Simulation summary

MS2 gives LaAlSe2 (Cm) (at 6 GPa) a median optical transition energy of 3.032 eV.
r2SCAN meta-GGA gives orthorhombic Bi2ZnO6 (Pnnm, No. 58) (on the lattice of NiBi2O6) a median optical transition energy of 2.067 eV.
HSE06+BSE predicts that tetragonal PbSe (I4/mmm, No. 139) has a median optical transition energy of 2.860 eV.
r2SCAN meta-GGA gives hexagonal delafossite CuYO2 (-4.5% biaxial strain in the (0001) plane, other dimensions held) a median optical transition energy of 6.990 eV, an E_strained − E_unstrained of 56.79 meV atom⁻¹ and a mean in-plane stress σ∥ (positive = tensile) of -14.15 GPa.
r2SCAN meta-GGA predicts that trigonal Tl2PtF6 (P-3m1, No. 164) (+3% uniaxial strain along [1-100]) has a median optical transition energy of 7.170 eV, an E_strained − E_unstrained of 1.151 meV atom⁻¹ and a uniaxial stress (+ tensile, − compressive) of 0.933 GPa.
HSE06+BSE gives monoclinic SeOCl2 (P2_1/m, No. 11) (at 2 GPa) a median optical transition energy of 7.853 eV.
rMS-RPBEl gives rhombohedral NaBrF2 (R-3m, No. 166) a median optical transition energy of 8.623 eV.
GGA-PBEsol predicts that tetragonal Y2SiCrO8 (I-4, No. 82) (at 4 GPa) has a median optical transition energy of 4.917 eV.
HSE06+BSE predicts that SrO (P63/mmc) (+2% biaxial strain in the (11-20) plane, other dimensions held) has a median optical transition energy of 7.537 eV.
TASK gives orthorhombic ZnSiP2 (Pna2_1, No. 33) a median optical transition energy of 5.487 eV.
r2SCAN meta-GGA predicts that monoclinic ordered GeTe0.5S1.5 (C2, No. 5) (-0.5% uniaxial strain along [010]) has a median optical transition energy of 5.207 eV, an E_strained − E_unstrained of 0.092 meV atom⁻¹ and a uniaxial stress (+ tensile, − compressive) of -0.126 GPa.
revTPSS predicts that orthorhombic ordered In0.25Al0.75As0.75P0.25 (Amm2, No. 38) (+1.5% shear strain between [100] and [001]) has a median optical transition energy of 4.340 eV, an E_strained − E_unstrained of 0.774 meV atom⁻¹ and a τ of 0.693 GPa.
r2SCAN meta-GGA predicts that tetragonal TiCa2O4 (I4/mmm, No. 139) has a median optical transition energy of 7.498 eV.
GGA-PBEsol gives cubic VTlBr6 (F-43m, No. 216) a median optical transition energy of 1.231 eV.
OFR2 predicts that BaAgPO4 (I-4) has a median optical transition energy of 9.956 eV.
TASK predicts that orthorhombic Bi2TeO6 (Cmce, No. 64) has a median optical transition energy of 8.385 eV.
rev-vdW-DF2 predicts that rhombohedral Zr2PtS3Se3 (R3, No. 146) has a median optical transition energy of 2.430 eV and a hole effective mass (harmonic mean over directions) of 0.425 mₑ.
G0W0+BSE gives Al2SeSCl2 (Pm) (-1.2% uniaxial strain along [010]) a median optical transition energy of 8.656 eV.
mTASK gives tetragonal CdAgCsSe2 (I-4m2, No. 119) a median optical transition energy of 7.154 eV.
GGA-PBEsol predicts that 4H-ZnS (P63mc) has a median optical transition energy of 6.157 eV.
r2SCAN meta-GGA predicts that orthorhombic NbBiO4 (Cmcm, No. 63) has a median optical transition energy of 7.248 eV.
GGA-PBEsol predicts that monoclinic NbAlSc2O7 (C2/m, No. 12) (C2/m order with 100% unlike pairs) has a median optical transition energy of 7.854 eV and a relative energy vs. Cm ordering of 8.131 meV atom⁻¹.
r2SCAN meta-GGA predicts that orthorhombic ZnPd3O6 (Cmmm, No. 65) (-1.5% uniaxial strain along [010]) has a median optical transition energy of 2.708 eV, an E_strained − E_unstrained of 2.117 meV atom⁻¹ and a uniaxial stress (+ tensile, − compressive) of -3.892 GPa.
r2SCAN meta-GGA predicts that cubic Sn3P4 (P-43m, No. 215) (+1.6% biaxial strain in the (111) plane, other dimensions held) has a median optical transition energy of 3.771 eV, an E_strained − E_unstrained of 4.708 meV atom⁻¹ and a mean in-plane stress σ∥ (positive = tensile) of 1.846 GPa.
DFT-LDA gives orthorhombic AlLiSe2 (Fdd2, No. 43) a median optical transition energy of 5.920 eV.
GGA-PBEsol predicts that tetragonal HfAgBaNaS4 (P-42c, No. 112) has a median optical transition energy of 5.230 eV.
r2SCAN meta-GGA gives Y2Ga4ScAlN8 (Amm2) (-3% uniaxial strain along [001], other dimensions held) a median optical transition energy of 6.589 eV.
GGA-PBEsol predicts that tetragonal Ga2InY2N5 (I4mm, No. 107) has a median optical transition energy of 4.661 eV.
GGA-PBEsol predicts that lakargiite (ZrCaO3) (-0.8% uniaxial strain along [010]) has a median optical transition energy of 7.949 eV, an E_strained − E_unstrained of 0.717 meV atom⁻¹ and a uniaxial stress (+ tensile, − compressive) of -2.023 GPa.
GGA-PBEsol gives ZnGa2S2TeSe (P1) (+0.8% uniaxial strain along [001]) a median optical transition energy of 4.778 eV, an E_strained − E_unstrained of 0.325 meV atom⁻¹ and a uniaxial stress (+ tensile, − compressive) of 0.623 GPa.
GGA-PBEsol gives InSO3H (P-1) a median optical transition energy of 7.319 eV.
MS2 predicts that orthorhombic PbCsI3 (Cmcm, No. 63) (+1.6% biaxial strain in the (001) plane) has a median optical transition energy of 4.836 eV, an E_strained − E_unstrained of 1.374 meV atom⁻¹ and a mean in-plane stress σ∥ (positive = tensile) of 0.301 GPa.